Simulation summary

## bare Cu(110), surface Cu atom (bonded to 11 Cu, and to Si of the adsorbate; 1.1 Å below the adsorbate-free surface's top heavy atom) beside the adsorbed product of the step SiH4 → SiH3* + H*, coverage 0.93 per nm²
RPBE ΔSCF on r²SCAN+rVV10 geometries results
remark: its lab check passed, but had no case like this; the product may have lower forms
EB(Cu 2p3/2) (EF = 0, calibrated to one experimental line): 933.05 eV
XPS chemical shift of Cu 2p3/2 from the substrate component: 0.24 eV